Within GGA-PBEsol, Al replacing Ir (Al_Ir) in Ba2IrO4 in I4/mmm (1-in-5 replacement) is found to have an electronic DOS in a window of about ±0.4 eV centered on the Fermi energy of 0.415 states/eV per atom.
Within WC, the (10-10) surface of HfZr2C3 in P-3m1 (11.4 Å film) is found to have an electronic DOS in a window of about ±0.2 eV centered on the Fermi energy of 0.424 states/eV per atom.
Within r2SCAN meta-GGA, a neutral Pt-on-Au antisite in Sr3Pt7Au2 in C2/m (36-atom cell, from the pure elements) is found to have a defect formation energy of -0.1 eV.
Within r²SCAN+D3(BJ), a neutral Na vacancy defect (Vac_Na) (next to 2 Cl and 4 H) in Na5HCl4 in I4/mmm (periodic cell with 30 atoms) is found to have a net spin magnetic moment per cell of 1 Bohr magnetons and a largest local spin magnetic moment μ_spin of 0.847 Bohr magnetons.
alpha-vanadium pentoxide (100) in Pmmn (slab thickness = 7.1 Å) was studied in DFT-LDA, where its valence band maximum below the vacuum level equals 8.0 eV.
Within r²SCAN+rVV10, the (11-20) surface of RuNi in P3m1 (7.9 Å film) is found to have an electronic DOS in a window of about ±0.2 eV centered on the Fermi energy of 1.570 states/eV per atom.
The (100) facet of ferrous sulfate (FeSO4) in Pmn21 (slab thickness = 8.9 Å) was studied in r2SCAN meta-GGA (remark: not the ground state), where its electron affinity equals 4.3 eV.
HfNb2Sb (001) in Cmcm (slab thickness = 3.6 Å) was studied in r²SCAN+SOC (remark: doubtful: it includes the strain energy of another functional's geometry), where its surface energy equals 1.9 J/m2.
AgCd2GaS4 in Pmn21 was studied in evGW0@r²SCAN, where its computed width of the largest electronic gap close to EF equals 2.133 eV and its computed occupied-unoccupied gap equals 2.133 eV. As measured, AgCd2GaS4 (Pmn21) has an optical gap of 2.15 eV (orthorhombic, 300 K).
Within r²SCAN+SOC, a neutral Cu-on-Al antisite in Nb2CuAl3 in R-3m (24-atom cell, from the pure elements) (remark: doubtful: it includes the strain energy of another functional's geometry) is found to have a defect formation energy of 0.9 eV.
RbNiInCl6 (11-20) in P312 (slab thickness = 12.7 Å) was studied in HSE06 hybrid DFT, where its valence band maximum below the vacuum level equals 7.9 eV.
Mg4Ag5AuInHg in P2/m was studied in r2SCAN meta-GGA, where its bulk modulus K equals 78 GPa.
Within r²SCAN+SOC, RhIn2 (111) in Fm-3m (slab thickness = 3.6 Å) (remark: doubtful) is found to have an electronic DOS in a window of about ±0.2 eV centered on the Fermi energy of 0.615 states/eV per atom.
Within HSE06 hybrid DFT, Bi replacing Ti (Bi_Ti) in ilmenite-type nickel titanate (7.14% Bi-doped) (remark: not the ground state) is found to have a computed width of the largest electronic gap close to EF of 1.759 eV, a computed occupied-unoccupied gap of 1.185 eV, a net spin magnetic moment per cell of 27 Bohr magnetons and a largest local spin magnetic moment μ_spin of 1.732 Bohr magnetons.
Within PET-MAD-S 1.6 (machine-learned potential), Fr2Ni3Te4 in Fmmm is found to have a lowest ω_opt(Γ) (< 0 if imaginary) of 35.23 cm-1.
Ag8Cu (010) in P-1 (slab thickness = 9.7 Å) was studied in optB88-vdW, where its work function equals 4.3 eV.
Within BLYP, Zr2ScRhCu2Al3 in Amm2 (remark: doubtful: it includes the strain energy of another functional's geometry) is found to have a ΔHf of -0.6 eV per atom.
Ti2NbAl9 (001) in Immm (slab thickness = 17.2 Å) was studied in HSE06 hybrid DFT, where its computed band-gap energy equals 0.0 eV.
Within r2SCAN meta-GGA, a (110)-oriented slab of Ru2CoCuAl4 (~8 Å thick, outermost Al replaced by Ni) is found to have an electronic DOS in a window of about ±0.2 eV centered on the Fermi energy of 0.742 states/eV per atom, a spin polarisation in the vicinity of the Fermi level of -29.46 % and a largest local spin magnetic moment μ_spin of 1.936 Bohr magnetons.
The (100) surface of Mg3IrCu in Cmcm (8.9 Å film) was studied in HSE06 hybrid DFT, where its computed band-gap energy equals 0.0 eV.
NiZrP2 (100) in P4/nmm (slab thickness = 7.2 Å) was studied in GGA-PBEsol, where its work function equals 4.5 eV.
The (11-20) facet of iron (Fe) in P6/mmm (slab thickness = 7.6 Å) was studied in r2SCAN meta-GGA (remark: doubtful), where its surface energy equals 2.4 J/m2. Experiment gives Fe (δ, Im-3m) a mean surface energy of 1.91 J/m² (at melting point, in argon, zero creep).
BaZnTiSe4 (100) in P4/nbm (slab thickness = 12.2 Å) was studied in HISS, where its computed minimum direct energy gap equals 3.178 eV.
Within HSE06 hybrid DFT, Mo replacing W (Mo_W) in Zr2W2C3 in R-3m (1-in-8 replacement) is found to have an electronic DOS in a window of about ±0.4 eV centered on the Fermi energy of 0.247 states/eV per atom.
A 2D form of ZrSn2S4Se2 in C2/m (1 layer thick) was studied in HISS, where its computed band-gap energy equals 1.7 eV.
Within r2SCAN meta-GGA, chalcopyrite ZnGeSb2 is found to have a G_VRH of 32.73 GPa, a modulus of elasticity (Hill average) of 81.56 GPa, a c11 of 83.77 GPa, a c12 of 38.34 GPa, a c13 of 38.35 GPa and a c33 of 83.92 GPa.
Within HSEsol, Br replacing Te (Br_Te) (site 2 of 6) in Be3CdZn2Te6 in P3m1 (1-in-24 replacement) (remark: doubtful) is found to have a computed width of the largest electronic gap close to EF of 1.082 eV, a net spin magnetic moment per cell of 0.500 Bohr magnetons and a largest local spin magnetic moment μ_spin of 0.023 Bohr magnetons.
V4Cr5 (100) in I4/mmm (slab thickness = 8.6 Å) was studied in HSEsol, where its work function equals 3.8 eV.
HfPt7 (100) in I4/mmm (slab thickness = 9.9 Å) was studied in vdW-DF3-opt2, where its electronic DOS in a window of about ±0.2 eV centered on the Fermi energy equals 0.895 states/eV per atom.
Mg2LaZn2 (100) in I4/mmm (slab thickness = 4.3 Å) was studied in HSE12, where its electronic DOS in a window of about ±0.2 eV centered on the Fermi energy equals 0.722 states/eV per atom.
Cd replacing In (Cd_In) (site 4 of 4) in Ca2LaIn9 in P4/mmm (1-in-18 replacement) was studied in r2SCAN meta-GGA, where its electronic DOS in a window of about ±0.4 eV centered on the Fermi energy equals 0.459 states/eV per atom.
Within r2SCAN meta-GGA, the (110) surface of Cs2KNiF6 in Fm-3m (6.3 Å film) is found to have a valence band maximum below the vacuum level of 5.5 eV.